DFT results

Formula  Symmetry  System  Functional  Result
wurtsalt ZrZnN₂  -  (11-20) surface plane, 9.8 Å slab  HISS  theoretical direct band gap 3.741 eV
InAg₂ScO₄  P-3m1  (11-20) surface plane, 8.1 Å slab  DFT (PBEsol)  theoretical direct band gap 0.877 eV
CdBeSe₂  Pmc2₁  (010) surface plane, 7.0 Å slab  HSE06 hybrid DFT  theoretical direct band gap 2.837 eV
SrSiAs₂O₈  C2/m  -  r2SCAN+D4  theoretical direct band gap 4.466 eV
ordered In₀.₅Ga₀.₅As  -  film with its surfaces parallel to the (110) planes, film thickness ~8 Å  HSE06 hybrid DFT  theoretical direct band gap 1.733 eV
InHgCuTe₃  Cm  (010) surface plane, 11.1 Å slab  HISS  theoretical direct band gap 1.609 eV
BiIrTh  F-43m  (110) surface plane, 4.8 Å slab  r2SCAN+SOC  theoretical direct band gap 0.422 eV
SnGeSb4Te8  C2/m  -  DFT-LDA  theoretical direct band gap 0.257 eV
Zn₃Sr₂O₅  Immm  (010) surface plane, 4.2 Å slab  DFT-LDA  theoretical direct band gap 2.139 eV
Li2TeCl6  P-31m  sheet, 1 layer  HISS+SOC  theoretical direct band gap 3.934 eV; directional harmonic mean hole mass ⟨1/mh*⟩⁻¹ 3.654 m_0
ordered Hg₀.₄Zn₀.₆S₀.₈Se₀.₂  I-4m2  (100) surface plane, 7.9 Å slab  r2SCAN meta-GGA  theoretical direct band gap 1.540 eV
TeSe2  C2  sheet, 5 layers  GW (G₀W₀@r2SCAN)  theoretical direct band gap 1.984 eV
Sn3Pt2S10  C2/m  sheet, 2 layers  r2SCAN+D3(BJ)  theoretical direct band gap 1.898 eV
SnZrBr6  R-3  (11-20) surface, 17.1 Å film  HSE06 hybrid DFT  theoretical direct band gap 2.514 eV
CsRb2LaF6  C2/m  -  HSE06 hybrid DFT  theoretical direct band gap 7.526 eV
ordered Cs₀.₅K₀.₅NaTe  P-3m1  (10-10) surface plane, 9.3 Å slab  HSE12  theoretical direct band gap 2.190 eV